Q: What does PBEsol+DMFT give for Co substituting for Ni in Ca2Rh3Ni (R-3m) (1 in 4)?
A: The maximum dynamically screened moment of a d shell in the paramagnetic state is 0.982 μ_B and the highest instantaneous on-site magnetic moment of the d electrons is 1.637 μ_B.

Task: estimate the PBEsol+DMFT result for dhcp FeH(11-20) (3.9 Å film).
Answer: maximum dynamically screened moment of a d shell in the paramagnetic state 2.540 μ_B and highest instantaneous on-site magnetic moment of the d electrons 2.718 μ_B